Compound & Symmetry & Method & Result \\
\hline
orthorhombic CsRb2SrCl5 & Immm & r2SCAN+rVV10 shifted to the HSE06 gap & index of refraction along a at a wavelength of 589 nm 1.58; RI at 589 nm (along b) 1.57; refractive index for 589 nm light polarised parallel to the c-axis 1.58 \\
rhombohedral Li3RhO3 & R-3 & r2SCAN shifted to the HSE06 gap & refractive index at 589 nm (E ⊥ c) 2.26; refractive index for 589 nm light polarised parallel to the c-axis 2.14 \\
Rb3KMo2O8 & P-3m1 & r2SCAN shifted to the HSE06 gap & refractive index at 589 nm (E ⊥ c) 1.75; refractive index for 589 nm light polarised parallel to the c-axis 1.79 \\
orthorhombic CdSnP14 & Pnma & r2SCAN shifted to the HSE06 gap & index of refraction along a at a wavelength of 589 nm 3.20; RI at 589 nm (along b) 3.72; refractive index for 589 nm light polarised parallel to the c-axis 3.45 \\
NaSCN·2H2O & C2/c & r2SCAN+rVV10 shifted to the HSE06 gap & RI at 589 nm (along b) 1.55; refractive index (589 nm, nearly ⊥ ab plane) 1.55; refractive index n at 9° from [100] (λ = 589 nm) 1.96 \\
monoclinic Na3Y2PuSe6 & C2/m & r2SCAN+rVV10 shifted to the HSE06 gap & refractive index (589 nm, nearly ⊥ ab plane) 2.24; refractive index n at 36° from [100] (λ = 589 nm) 2.42; 589 nm refractive index along an indicatrix axis inclined at 36° to b 2.42 \\
Nd3Si2O8Cl & C2/c & r2SCAN shifted to the HSE06 gap & n(589 nm) at 40° from c 1.85; RI at 589 nm (along b) 1.86; refractive index n at 31° from [100] (λ = 589 nm) 1.88 \\
hexagonal Rb6MgO4 & P6_3mc & r2SCAN shifted to the HSE06 gap & refractive index at 589 nm (E ⊥ c) 1.82; refractive index for 589 nm light polarised parallel to the c-axis 1.85 \\
triclinic Fe5P6TeO24 & P1 & r2SCAN+U shifted to the HSE06 gap & n(589 nm) at 32° from c 2.03; refractive index n at 48° from [100] (λ = 589 nm) 2.19; 589 nm refractive index along an indicatrix axis inclined at 59° to b 2.23 \\
Na3Ag3CdCl8 & R-3m & r2SCAN shifted to the HSE06 gap & refractive index at 589 nm (E ⊥ c) 1.80; refractive index for 589 nm light polarised parallel to the c-axis 1.81 \\
rhombohedral KAg2SbBr6 & R3 & r2SCAN+rVV10 shifted to the HSE06 gap & refractive index at 589 nm (E ⊥ c) 2.25; refractive index for 589 nm light polarised parallel to the c-axis 2.22 \\
tetragonal Cu2MnSiSe4 & I-42m & r2SCAN shifted to the HSE06 gap & refractive index at 589 nm (E ⊥ c) 3.03; refractive index for 589 nm light polarised parallel to the c-axis 3.17 \\
monoclinic Na3Ca2UO6 & C2/m & r2SCAN+U shifted to the HSE06 gap & refractive index n for 589 nm light polarised normal to (001) 1.79; RI at 589 nm (along b) 1.86; index of refraction along a at a wavelength of 589 nm 1.87 \\
monoclinic CsAlTe3 & P2_1/c & r2SCAN+rVV10 shifted to the HSE06 gap & refractive index n at 16° from [100] (λ = 589 nm) 2.47; RI at 589 nm (along b) 2.70; n(589 nm) at 29° from c 2.98 \\
monoclinic NaTl2UCl6 & C2/m & r2SCAN+U shifted to the HSE06 gap & refractive index at 589 nm nearly parallel to a* 1.90; RI at 589 nm (along b) 1.90; n(589 nm) at 10° from c 1.93 \\
FeAm2SbO7 & Imma & r2SCAN+U shifted to the HSE06 gap & index of refraction along a at a wavelength of 589 nm 2.49; RI at 589 nm (along b) 2.37; refractive index for 589 nm light polarised parallel to the c-axis 2.41 \\